Simulation summary

free-standing (-101) slab of monoclinic (P21/c) Hf₀.₅Zr₀.₅O₂ with 8 cation layers, cations ordered in alternating Hf and Zr planes, 1 NH₃ per surface, in-plane cell area 35 Å² | r2SCAN+rVV10 (remark: not checked against measurements; sensitive to the arrangement of H; the k-mesh can miss a band edge) | E_vac − E_VBM averaged over both surfaces: 4.41 eV
dissociative attachment process e + Mo(O)HCl → Cl⁻ + Mo(O)H in the gas phase | PBE0-D3(BJ)//ωB97X-D3(BJ) (remark: not checked against measurements) | thermodynamic threshold energy at 0 K: 1.12 eV
InGaZnO₄ (amorphous, low density, 4.75 g/cm³), O atom (of a hydroxyl; neighbours Zn at 2.03 Å (which has 4 O), Zn at 2.09 Å (4 O), In at 2.15 Å (5 O); H at 0.980 Å; 0.98 Å from the defect) at interstitial H (charge +1; as a hydroxyl; nearest metals Zn at 2.4 Å, In at 2.5 Å, Zn at 2.8 Å, Zn at 2.9 Å and Ga at 3.2 Å), broadened by 1 eV, energy scale aligned to the experimental peak of ZnO | r2SCAN with half a core hole (remark: not checked against measurements; a learned potential made the glass; includes a lasting rearrangement of the glass) | X-ray absorption cross-section σ at O K-edge peak 1 of 2: 0.80 Mb | σ_abs at O K-edge peak 2 of 2: 1.54 Mb
initially bare Si0.5Ge0.5(100), with buckled dimers (p(2×2)), after adsorbing 3.3 HF per nm², 1.23 nm² surface cell | r2SCAN+rVV10 (remark: one random arrangement of the alloy; this method missed its lab check on level shifts) | valence band edge of the top half of the slab, referenced to the vacuum level: -5.71 eV | LUMO level of the upper half of the slab relative to vacuum: -4.39 eV
regular Si-O bond near the interface of SiO2 on the polar faces of GaN, 1.3 Å into the amorphous SiO2 from interface 1, the Ga face, (0001), of GaN against SiO2, total charge 0, reaction: Si-O + H2O → Si-OH + H-O | HISS (remark: one path at one site in one model; an end point may not be fully relaxed; not checked against measurements) | initial-state energy on the reaction path, measured from the bare neutral site and isolated H₂O: -1.42 eV
Cu2O(100) with 5.6 bridging OH per nm² (a model of copper's native oxide), reaction Ru(tmm)(CO)3 → Ru(tmm)(CO)2* + CO (Ru(tmm)(CO)3 = tricarbonyl(trimethylenemethane)ruthenium) at a full inhibitor layer of 3-hexyne (bound by hexyne + H* → C6H11*; 2.8 per nm²), 1.43 nm² cell | rev-vdW-DF2//r2SCAN+rVV10 (remark: not checked against measurements; the separated products may be too high) | ΔE, separated reactants → separated products: 2.18 eV
Si(100)-(2×1), with one H on each dimer atom, N atom (in C6H18N3Sn; bonded to 2 C and Sn; one of 3 alike) of the adsorbed product of the step Si-H* + Sn(NMe2)4 → Si-Sn(NMe2)3* + HNMe2, coverage 0.85 per nm² | PBEsol ΔSCF on r2SCAN+rVV10 geometries (remark: not checked against measurements; the product may have lower forms) | ΔBE(N 1s) relative to N bound to 2 C and Sn in TDMASn vapor: -1.33 eV
the second intermediate in the aqueous cleavage of the Ge-Si bond of Ge(OSiH3)2(SiH3)-SiH3 (a cluster model of SiGe under its native oxide) by OH⁻, 3 further explicit waters, etchant at 1 mol/L, associative path; at this point: with the bond broken and a new group on the center | B3LYP-D4/C-PCM | Ge–Si(leaving group) distance: 3.988 Å